Simulation summary

Calculations on substitutional Ge on the La site adjacent to substitutional Y on the La site in hexagonal La2O3 (net charge -3 e) with r²SCAN yield a Bader charge of one O atom 1.2 Å from the defect center of -1.36 e, a Bader charge of one O atom 2.3 Å from the defect center of -1.43 e, a Bader charge of one La atom 2.9 Å from the defect center of 2.01 e, a Bader charge of one La atom 3.1 Å from the defect center of 2.02 e, a Bader charge of one O atom 3.1 Å from the defect center of -1.39 e and a Bader charge of one O atom 3.2 Å from the defect center of -1.40 e.
Calculations on a surface O atom (bonded to H and Hf, and to Ta of the adsorbate; donating an H bond to O; 0.6 Å above the adsorbate-free surface's top heavy atom) beside reacted Ta(NtBu)(NEt2)3 (turned into C16H40N4Ta (with H from the slab, on O)) on hydroxylated m-HfO2(-111) with terminal and bridging OH coverages of 2.3 and 2.3 nm⁻² (adsorbate coverage of 0.57 per nm²) with r2SCAN on r2SCAN+rVV10 geometries (remark: other products may be lower) yield a ground-state partial charge on O from Bader analysis of -1.35 e and a Bader charge on O in the core-hole state, including the charge of the hole of -0.86 e.
Calculations on an O atom (in ClHO2V; bonded to H and V; accepting an H bond from O, donating an H bond to O) of the adsorbed product of the step O-VOCl2* + H2O → O-VOCl(OH)* + HCl (earlier: VOCl3 binds at O-H and loses Cl as HCl) on silanol-terminated SiO2 (α-cristobalite, (101) face) with 4.9 single ≡Si–OH sites per nm² (adsorbate coverage of 0.61 per nm²) with r2SCAN on r2SCAN+rVV10 geometries (remark: the product may have lower forms) yield a ground-state partial charge on O from Bader analysis of -1.13 e, a Bader charge on O in the core-hole state, including the charge of the hole of -0.75 e and an extra electrons in the adsorbate's Bader volumes with the core hole relative to the ground state (overestimate of charge transfer) of 0.21.
Calculations on a surface O atom (bonded to H and 2 Zn; accepting an H bond from O; 0.2 Å above the adsorbate-free surface's top heavy atom) beside intact adsorbed ClF3 on hydroxylated w-ZnO(0001) with a bridging OH coverage of 5.6 nm⁻² (adsorbate coverage of 0.92 per nm²) with r2SCAN on r2SCAN+rVV10 geometries (remark: the slab has an unscreened polarization field; partly dissociated, with a bond stretched by over 18%; at best metastable, as a reacted form is lower; a bond of the surface opens) yield a ground-state partial charge on O from Bader analysis of -1.27 e and a Bader charge on O in the core-hole state, including the charge of the hole of -0.85 e.
With r2SCAN on r2SCAN+rVV10 geometries, we obtain for an O atom (in C2H6GaO; bonded to H and Ga; accepting an H bond from O, donating an H bond to O) of the adsorbed product of the step O-GaEt2* + H2O → O-GaEt(OH)* + C2H6 (earlier: GaEt3 binds at O-H and loses Et as C2H6) on SnO2(110) (rutile), hydroxylated, with 4.7 terminal OH/nm² and 4.7 bridging OH/nm² (adsorbate coverage of 0.78 per nm²) (remark: the product may have lower forms) a ground-state partial charge on O from Bader analysis of -1.31 e, a Bader charge on O in the core-hole state, including the charge of the hole of -0.79 e and an extra electrons in the adsorbate's Bader volumes with the core hole relative to the ground state (overestimate of charge transfer) of 0.26.
With r²SCAN, we obtain for substitutional Hg on the Ga site in monoclinic Ga2O3 (charge -1, on the Ga site with 6 O at 1.94 to 2.07 Å, atom: O with 2 Ga at 1.80 Å and 1 Hg at 2.19 Å, 2.2 Å from the defect) a ground-state q_Bader(O) of -1.25 e and a Δq_Bader(O) relative to the pristine bulk of 0.05 e.
With r²SCAN, we obtain for substitutional C on the O site adjacent to substitutional Ga on the Zr site in monoclinic ZrO2 (defect charge -3, O site with CN = 4, host d(O–Zr) = 2.15–2.27 Å) a Bader charge of one O atom 2.3 Å from the defect center of -1.30 e, a Bader charge of one O atom 2.5 Å from the defect center of -1.32 e, an average partial charge from Bader analysis of 2 oxygen atoms 2.6 Å away from the defect center of -1.31 e, a Bader charge of one Zr atom 2.7 Å from the defect center of 2.50 e, a Bader charge of one Zr atom 2.8 Å from the defect center of 2.51 e and a Bader charge of one Zr atom 2.9 Å from the defect center of 2.52 e.
With r2SCAN on r2SCAN+rVV10 geometries, we obtain for a surface O atom (bonded to 2 Al, and to In of the adsorbate; 0.1 Å above the adsorbate-free surface's top heavy atom) beside reacted InMe3 (split into C2H6In (on O) and CH3 (on Al)) on clean surface of Al2O3 in the amorphous phase (adsorbate coverage of 0.90 per nm²) (remark: one small patch, and a learned potential made the glass; other products may be lower) a ground-state partial charge on O from Bader analysis of -1.57 e and a Bader charge on O in the core-hole state, including the charge of the hole of -0.91 e.
Calculations on Ti on Hf's site next to Y on Zr's site in HfZrO4 (Pc) (polar orthorhombic phase, Hf and Zr in alternate (001) planes, charge -1) with r²SCAN yield a Bader charge of one O atom 4.0 Å from the defect center of -1.35 e.
Calculations on a surface O atom (bonded to 2 Y, and to Si of the adsorbate; 0.1 Å above the adsorbate-free surface's top heavy atom) beside reacted SiMe3Cl (split into C3H9Si (on O) and Cl (on Y)) on hydroxylated bixbyite Y2O3(111), with 3.1 bridging OH per nm² (coverage 0.52 per nm²) with r2SCAN on r2SCAN+rVV10 geometries (remark: other products may be lower) yield a ground-state partial charge on O from Bader analysis of -1.59 e and a Bader charge on O in the core-hole state, including the charge of the hole of -0.91 e.
Calculations on a surface O atom (bonded to H and Ga, and to In of the adsorbate; donating an H bond to O; 1.5 Å below the adsorbate-free surface's top heavy atom) beside intact adsorbed In(NMe2)3 on amorphous InGaZnO4 bearing 6.9 OH groups per square nanometer (adsorbate coverage of 0.86 per nm²) with r2SCAN on r2SCAN+rVV10 geometries (remark: one small patch, and a learned potential made the glass; the surface is metastable, as it has a lower form) yield a ground-state partial charge on O from Bader analysis of -1.30 e and a Bader charge on O in the core-hole state, including the charge of the hole of -0.83 e.
Calculations on an O atom (in O2; bonded to O) of reacted O3 (split into H2NO (with NH2 from the slab, with no bond to the surface) and O2 (on Ga)) on (10-10) surface of GaN with one NH2 group bound to each outermost gallium atom and one hydrogen atom to each outermost nitrogen atom (adsorbate coverage of 1.01 per nm²) with r2SCAN on r2SCAN+rVV10 geometries (remark: other products may be lower) yield a ground-state partial charge on O from Bader analysis of -0.23 e.
With r²SCAN, we obtain for an added oxygen atom in amorphous NbN (strongest binding site in one cell, Nb neighbor distances 2.16/2.20/2.25/2.33 Å) (remark: a learned potential made the glass) a q_Bader(O) of -1.29 e, an est. partial vol. of O of -0.2 Å³ and a largest displacement of any host atom (here Nb) of 0.28 Å.
With r²SCAN, we obtain for Y on Sn's site next to a vacancy of Sn in α-SnO (P4/nmm) (charge -1, atom: O with 2 Sn at 2.12 to 2.25 Å, 1 Y at 2.18 Å and 1 O at 2.62 Å, part of the defect) a ground-state q_Bader(O) of -1.35 e and a Δq_Bader(O) relative to the pristine bulk of -0.03 e.
With r2SCAN on r2SCAN+rVV10 geometries, we obtain for an O atom (in a molecule with no bond to the surface; bonded to C and Si; accepting an H bond from N; one of 3 alike) of intact adsorbed SiPh(OMe)3 on (0001) surface of β-Si3N4 with NH2 and NH coverages of 6.0 and 6.0 nm⁻² (adsorbate coverage of 0.67 per nm²) a ground-state partial charge on O from Bader analysis of -1.39 e, a Bader charge on O in the core-hole state, including the charge of the hole of -0.79 e and an extra electrons in the adsorbate's Bader volumes with the core hole relative to the ground state (overestimate of charge transfer) of 0.05.
With r2SCAN on r2SCAN+rVV10 geometries, we obtain for an O atom (bonded to C and Sn, and to 2 Cu of the surface) of intact adsorbed Sn(OMe)4 on adsorbate-free Cu (111) facet (adsorbate coverage of 1.14 per nm²) (remark: partly dissociated, with a bond stretched by over 18%) a ground-state partial charge on O from Bader analysis of -1.17 e, a Bader charge on O in the core-hole state, including the charge of the hole of -0.75 e and an extra electrons in the adsorbate's Bader volumes with the core hole relative to the ground state (overestimate of charge transfer) of 0.58.
With r²SCAN, we obtain for substitutional Ag on the Ge site in rutile GeO2 (P4_2/mnm, No. 136) (net charge +1 e) an average partial charge from Bader analysis of 6 oxygen atoms 2.0 Å away from the defect center of -1.06 e, an average partial charge from Bader analysis of 2 germanium atoms 2.9 Å away from the defect center of 2.60 e, an average partial charge from Bader analysis of 4 oxygen atoms 3.3 Å away from the defect center of -1.29 e, an average partial charge from Bader analysis of 3 oxygen atoms 3.5 Å away from the defect center of -1.29 e, a Bader charge of one Ge atom 3.5 Å from the defect center of 2.59 e and an average partial charge from Bader analysis of 2 oxygen atoms 4.3 Å away from the defect center of -1.26 e.
Calculations on substitutional P on the Si site adjacent to a vacant Hf site in hafnon (HfSiO4) (charge -3, atom: O with 1 P at 1.50 Å and 1 Hf at 2.09 Å, 1.5 Å from the defect) with r²SCAN yield a ground-state q_Bader(O) of -1.47 e and a Δq_Bader(O) relative to the pristine bulk of 0.01 e.
Calculations on substitutional Zr on the Sc site in bixbyite Sc2O3 (defect charge +1, Sc site with CN = 6, host d(Sc–O) = 2.08–2.16 Å) with r²SCAN yield an average partial charge from Bader analysis of 6 oxygen atoms 2.1 Å away from the defect center of -1.38 e, an average partial charge from Bader analysis of 6 scandium atoms 3.3 Å away from the defect center of 2.07 e, an average partial charge from Bader analysis of 2 oxygen atoms 3.7 Å away from the defect center of -1.38 e and a Bader charge of one Sc atom 3.8 Å from the defect center of 2.08 e.
Calculations on an O atom (bonded to C; O-C 1.15 Å; one of 2 alike) of intact adsorbed dicobalt hexacarbonyl tert-butylacetylene on bare RuAl(110) (coverage 1.00 per nm²) with r2SCAN on r2SCAN+rVV10 geometries (remark: partly dissociated, with a bond stretched by over 18%; at best metastable, as a reacted form is lower; a charge-transfer final state, so the main line may lie higher) yield a Bader charge on O in the core-hole state, including the charge of the hole of -0.72 e and an extra electrons in the adsorbate's Bader volumes with the core hole relative to the ground state (overestimate of charge transfer) of 0.95.
With r2SCAN on r2SCAN+rVV10 geometries, we obtain for an O atom (in a molecule with no bond to the surface; bonded to H and C; accepting an H bond from O, donating an H bond to O) of intact adsorbed MeOH on TiN(111), with a full layer of O in the places of the next N, and H on one O in three (coverage 1.08 per nm²) (remark: an idealized termination) a ground-state partial charge on O from Bader analysis of -1.22 e.
Calculations on an oxygen divacancy in rhombohedral perovskite LaAlO3 (net charge 0 e) with r²SCAN (remark: the vacancy's electrons may be shared out unevenly) yield an average partial charge from Bader analysis of 2 oxygen atoms 4.0 Å away from the defect center of -1.58 e.
Calculations on an O atom (in C4H12O4Ti; bonded to C and Ti, and to Si of the surface) of reacted Ti(OMe)4 (turned into C4H13O5Ti (with OH from the slab, on Si)) on Si(100)-(2×1), with one OH and one H on each dimer, and every OH on the same side of the row (coverage 0.85 per nm²) with r2SCAN on r2SCAN+rVV10 geometries (remark: the surface is metastable, as it has a lower form; other products may be lower) yield a ground-state partial charge on O from Bader analysis of -1.38 e, a Bader charge on O in the core-hole state, including the charge of the hole of -0.82 e and an extra electrons in the adsorbate's Bader volumes with the core hole relative to the ground state (overestimate of charge transfer) of 0.18.
Calculations on a surface O atom (bonded to H and Ti, and to Al of the adsorbate; donating an H bond to O; 0.1 Å below the adsorbate-free surface's top heavy atom) beside the adsorbed product of the step O-H* + AlMe3 → O-AlMe2* + CH4 on OH-terminated anatase TiO2(001) (4.7 terminal OH nm⁻²) (adsorbate coverage of 0.78 per nm²) with r2SCAN on r2SCAN+rVV10 geometries (remark: the real surface's full reconstruction is left out; the product may have lower forms) yield a ground-state partial charge on O from Bader analysis of -1.39 e and a Bader charge on O in the core-hole state, including the charge of the hole of -0.86 e.